DFT results

[r²SCAN] Mo₂C (Pbcn, no. 60), bound S–vacancy pair, with the vacancy on the Mo site,, S with 4 Mo and 2 C neighbors, host C shifted to off-lattice positions (remark: not checked against measurements; the lowest interstitial has a host atom off its site, which may take a high barrier to reach; in the undisturbed crystal it would dissolve less, bind to vacancies more strongly and perhaps move faster): Eb of interstitial S to the vacancy (no ZPE, Eb > 0 for attraction) = 2.83 eV, vacancy trapping energy of interstitial sulfur with zero-point correction (positive when trapping is favorable) = 2.85 eV
[RPBE on rescaled r2SCAN geometries] TiC (Fm-3m, no. 225), bound S–vacancy pair, with the vacancy on the C site,, S adjacent to 6 Ti (remark: not checked against measurements; the lowest interstitial has a host atom off its site, which may take a high barrier to reach; in the undisturbed crystal it would dissolve less, bind to vacancies much more strongly and perhaps move faster): Eb of interstitial S to the vacancy (no ZPE, Eb > 0 for attraction) = 3.56 eV, S–vacancy binding energy (relative to interstitial S, positive for attraction, with r2SCAN ZPE correction) = 3.56 eV